At the r²SCAN molecular dynamics level, the recoil ejection of MoN from the surface of clean Mo(110) surface after addition of 3.6 N/nm² (kick along the outward normal to the group MoN as a whole with ligands that it shared with its neighbours, which has 10 Mo-Mo and 2 N-Mo bonds to the surface and whose Mo lies 1.08 Å below the highest atom, 0.84 nm² cell at 0 K) (remark: not checked against measurements) shows an outward kinetic energy left to the Mo once it has escaped (estimated after a recoil of 10.93 eV) of 0.01 eV, an outward kinetic energy left to the Mo once it has escaped (estimated after a recoil of 11.53 eV) of 0.04 eV and an outward kinetic energy left to the Mo once it has escaped (estimated after a recoil of 15.52 eV) of 4.44 eV.